We ran rev-vdW-DF2 with HSE06 band edges on substitutional Br on the N site (BrN) in monoclinic ordered Ga0.125Al0.875N [Cm] (an ordered alloy, on the 4b site with 3 Al + 1 Ga neighbours at a mean 1.90 Å, with the pure elements as reservoirs) (remark: a lower state may be missing; not converged with the cell's size; not checked against measurements) and found that its energy of defect formation with the Fermi level at the gap centre is 5.08 eV and its most stable charge state with the Fermi level at midgap is 2 e.